Calculated properties

| formula | symmetry | system | theory | remark | substitution energy [eV] |
|---|---|---|---|---|---|
| rhombohedral Hf2Nb2VC5 | R3m | Mo-for-vanadium substitution (Mo_V), 1 in 4 | SCAN+rVV10 | doubtful: it includes the strain energy of another functional's geometry | 0.8 |
| orthorhombic Al3P2As | Cmc21 | Sn-for-Al substitution (Sn_Al) (site 2 of 3), 1 in 36 | r²SCAN+rVV10 | - | 2.3 |
| Sb8Se3 | C2/m | Br substituting for Se (3-fold site), 1 in 9 | PET-OMat-S (machine-learned potential) | doubtful: it includes the strain energy of another functional's geometry | -0.1 |
| TiCu2Al | Fm-3m | Zr substituting for Ti, 1 in 8 | LDA | - | -0.1 |
| ZrGa2-type TiAl2 | - | Na-for-Ti substitution (Na_Ti), 1 in 12 | PET-MAD-S 1.6 (machine-learned potential) | - | 2.6 |
| orthorhombic Ba4PdZn3 | Pmm2 | Hg-for-Zn substitution (Hg_Zn) (site 3 of 3), 1 in 12 | AM05 | doubtful: it includes the strain energy of another functional's geometry | -1.0 |
| hexagonal Hf5Ge3 | P63/mcm | La-for-Hf substitution (La_Hf) (8-fold site), 1 in 20 | HSE06 | doubtful | 2.2 |
| RuIr3Si2 | Pmc21 | Au substituting for Ir (next to 6 Ir, 2 Ru and 5 Si), 1 in 12 | r²SCAN+rVV10 | doubtful: it includes the strain energy of another functional's geometry | 1.4 |